Computed values

[r2SCAN meta-GGA] Zn diffusion along the coincidence interface of Cu(111) with bcc Ta(110), CSL-type match of 14:10 surface cells, in-plane rotation 10.2°, Ta strain 3.1% and -2.7% (remark: this method missed its lab check; an idealized interface): segregation energy from its most stable site in bulk Cu (negative if bound) = -0.06 eV